DFT results

| formula | space group | case | theory | remark | result |
|---|---|---|---|---|---|
| YLaAsSb | R3m | (11$\bar{2}$0) face, 8.6 Å film | HSE06 | - | ionisation energy 3.89 eV |
| Ca2Pd | P31m | Ag substituting for Pd (site 2 of 2), 1 in 9 | MACE-MPA-0 (machine-learned potential) | - | substitution energy 0.84 eV |
| GaCo$_3$Sc$_2$ | P6$_3$/mmc | (10$\bar{1}$0) face, 8.6 Å film | r2SCAN | - | DOS within ~0.2 eV of E$_F$ 0.623 states/eV per atom; spin polarization around the Fermi energy -17.54 %; largest on-site spin moment 1.867 Bohr magnetons |
| ordered Cd$_{0.5}$Zn$_{0.5}$S$_{0.125}$Se$_{0.875}$ | P3m1 | neutral vacant Cd site (site 4 of 4), 48-atom cell, from the pure elements | PBEsol | - | formation energy E$_f$ 2.73 eV |
| PtMo$_2$Nb | Ama2 | (110) face, 4.1 Å film | r2SCAN | - | average nearest-neighbor distance 2.509 Å; film thickness (nucleus to nucleus) 2.585 Å; closest atom–atom distance 2.425 Å |
| ordered Ga$_{0.8}$Al$_{0.2}$P$_{0.2}$Sb$_{0.8}$ | R3m | - | PET-OMAD-S (machine-learned potential) | - | average volume per atom 26.9 Å³/atom |
| Pd$_4$TiSc$_3$ | Fmmm | - | PBEsol | - | calculated bandgap energy 0.00 eV |
| δ-lithium aluminate | - | (110) face, 9.6 Å film | HSE06 | - | ionisation energy 6.73 eV |
| Y2BiO2 | I4/mmm | Sn substituting for Bi, 1 in 5 | HSE06 | - | DOS within ~0.4 eV of E$_F$ 0.130 states/eV per atom |
| Y6GeTe3Se2 | C2/m | - | HSE06 | - | calculated bandgap energy 0.00 eV |
| MnCs$_3$Cl$_5$ | I4/mcm | neutral native Cl interstitial, 36-atom cell | DD-r2SCANH | doubtful | calculated width of the largest electronic gap close to E$_F$ 3.826 eV |
| Ni$_5$Pd$_2$Pt$_2$ | C2/m | (100) face, 20.8 Å film | HISS | doubtful: the cells may be in different spin or electronic states, so their differences needn't come from the stated change | magnetization M 0.66 μB/atom |
| AuCuSi | F-43m | (110) surface, 4.0 Å film | LDA | - | E$_{vac}$ − E$_F$ 4.86 eV |
| SnCo$_2$Mn | Fm$\bar{3}$m | Li-on-Sn substitution, 1 in 8 | PBEsol | - | cell length a 5.854 Å; ⟨d⟩ from the doped site to its 8 NNs 2.460 Å; ΔV$_{atom}$/V$_{atom}$ -2.351 % |
| Zr$_2$Mg$_3$ | R$\bar{3}$m | (10$\bar{1}$1) face, 11.0 Å film | PET-MAD-S 1.6 (machine-learned potential) | - | surface energy γ 1.20 J/m2 |
| MgSbSe$_2$Br | - | thin film exposing the (110) face, about 11 Å thick (on the ordered crystal's own axes) | mBEEF | - | electron affinity (EA) 4.30 eV |
| NiMnPdFe | C2/m | - | PBEsol | doubtful | magnetization M 0.77 μB/atom |
| CoGeTe | Pbca | neutral Te-on-Ge antisite defect, 24-atom cell, from the pure elements | PBEsol | doubtful | formation energy E$_f$ 0.96 eV |
| WMn$_2$Ba$_3$O$_9$ | P$\bar{3}$m1 | neutral Li interstitial, 30-atom cell | BEEF-vdW | doubtful: the moment doesn't fit the electron count, so bands are partly filled on this k-mesh | total spin moment per cell 16.87 Bohr magnetons; largest on-site spin moment 3.889 Bohr magnetons |
| B2 VRu | Pm-3m | Sb substituting for V, 1 in 16 | r2SCAN | - | cell length a 3.011 Å; ⟨d⟩ from the doped site to its 8 NNs 2.659 Å; ΔV$_{atom}$/V$_{atom}$ 2.556 % |
| Zn$_3$Au$_2$Sc$_2$ | C2/m | (100) face, 8.8 Å film | PBEsol | - | DOS within ~0.2 eV of E$_F$ 0.771 states/eV per atom |
| TbBa$_2$SbO$_6$ | Fm$\bar{3}$m | - | PBEsol+SOC | - | magnetization M 0.59 μB/atom |
| ordered Ga$_{0.5}$Al$_{0.5}$As$_{0.75}$Sb$_{0.25}$ | Cmm2 | neutral vacant As site (site 2 of 2), 32-atom cell | HSE06 | - | calculated width of the largest electronic gap close to E$_F$ 0.694 eV; calculated energy gap between occupied and unoccupied states 0.000 eV |
| BaRh4Sn6 | I-42m | (001) surface, 4.8 Å film | optB88-vdW | - | E$_{vac}$ − E$_F$ 4.62 eV |